{"compound": "Sr-Si co-doped h-BN-like AlN (4.17% Sr, 4.17% Si of cation sites), constrained to be planar", "system": "stress-free, Al44Sr2Si2N48 SQS supercell, one configuration", "method": "DFT-PBEsol", "remark": "not checked against measurements", "lattice constant a [Å]": 3.332, "c [Å]": 4.206}